First-principles data

r2SCAN+rVV10 predicts that the reaction O-H* + MoOF4 → O-MoOF3* + HF at a full inhibitor layer of bis(dimethylamino)dimethylsilane (bound by SiMe2(NMe2)2 + H* → SiC4H12N* + C2H7N; 2.1 per nm²) on a-SiO2 slab with 4.1 surface OH per nm² (1.45 nm² cell) (remark: one patch of a glass that a learned potential made; the slab has a lower form) has a q_B(reacting Mo, TS) from Bader charge analysis of 3.02 e and a q_B(reacting F, TS) from Bader charge analysis of -0.75 e.
r2SCAN+rVV10 predicts that the reaction Mo(NtBu)2(NMe2)2 → Mo(NtBu)2(NMe2)* + NMe2* (Mo(NtBu)2(NMe2)2 = bis(tert-butylimido)bis(dimethylamido)molybdenum) at a full inhibitor layer of (dimethylamino)trimethylsilane (bound by SiMe3(NMe2) → SiC5H14N* + ½ H2; 2.0 per nm²), less one molecule per cell, on bare (110) face of tungsten (1.48 nm² cell) (remark: an unconfirmed saddle; the inhibitors move aside, over an unknown barrier) has a q_B(reacting Mo, TS) from Bader charge analysis of 1.54 e and a q_B(reacting N, TS) from Bader charge analysis of -1.19 e.
r2SCAN+rVV10 predicts that the reaction TaCl5 → TaCl4* + Cl* at a full inhibitor layer of aniline (bound by aniline → C6H6N* + ½ H2; 2.6 per nm²) on bare (110) face of molybdenum (1.54 nm² cell) (remark: an unconfirmed saddle; the inhibitors move aside, over an unknown barrier) has a q_B(reacting Mo, TS) from Bader charge analysis of 0.34 e, a q_B(reacting Ta, TS) from Bader charge analysis of 2.40 e and a q_B(reacting Cl, TS) from Bader charge analysis of -0.63 e.
r2SCAN+rVV10 gives the reaction O-MoCl4* + H2O → O-MoCl3(OH)* + HCl (co-reactant's ligand exchange; following O-H* + MoCl5 → O-MoCl4* + HCl; the grafted Mo is bonded to two O of the surface) on hydroxylated monoclinic-phase HfO2 (-111), OH site density 2.3 per nm² terminal plus 2.3 per nm² bridging (1.31 nm² cell) a net charge of the reacting Mo atom from Bader analysis of the transition state of 2.33 e, a net charge of the reacting Cl atom from Bader analysis of the transition state of -0.72 e, a net charge of the reacting O atom from Bader analysis of the transition state of -1.19 e and a net charge of the reacting H atom from Bader analysis of the transition state of 0.62 e.
r2SCAN+rVV10 gives the reaction Mo(cht)(CO)3 → Mo(cht)(CO)2* + CO* (Mo(cht)(CO)3 = tricarbonyl(cycloheptatriene)molybdenum) on bare Pt(111) (1.07 nm² cell) (remark: its electronic state is in doubt) a q_B(reacting Mo, TS) from Bader charge analysis of 1.38 e and a q_B(reacting C, TS) from Bader charge analysis of 1.00 e.
r2SCAN+rVV10 gives the reaction AcOH → OAc* + H* (by O-H scission; AcOH = acetic acid) on amorphous MoO3 with 4.1 OH per nm² (a model of molybdenum's native oxide) (1.46 nm² cell) (remark: one patch of a glass that a learned potential made) a q_B(reacting Mo, TS) from Bader charge analysis of 2.78 e and a q_B(reacting H, TS) from Bader charge analysis of 0.65 e.
r2SCAN+rVV10 predicts that the reaction N-H* + Mo(NMe2)4 → N-Mo(NMe2)3* + HNMe2 (Mo(NMe2)4 = tetrakis(dimethylamido)molybdenum) at a full inhibitor layer of acetylacetone (enol) (bound by Hacac + NH2* → C5H7O2* + NH3; 3.4 per nm²), less one molecule per cell, on a-Si3N4 with 4.3 NH2/nm² and 4.3 NH/nm² (1.16 nm² cell) (remark: one patch of a glass that a learned potential made; the slab has a lower form) has a q_B(reacting Mo, TS) from Bader charge analysis of 1.93 e.
r2SCAN+rVV10 predicts that the reaction O-H* + MoCl5 → O-MoCl4* + HCl at a full inhibitor layer of acetylacetone (enol) (bound by Hacac + OH* → C5H7O2* + H2O; 2.0 per nm²), less one molecule per cell, on a-TiO2 slab with 4.1 surface OH per nm² (1.46 nm² cell) (remark: one patch of a glass that a learned potential made) has a q_B(reacting Mo, TS) from Bader charge analysis of 2.24 e and a q_B(reacting Cl, TS) from Bader charge analysis of -0.42 e.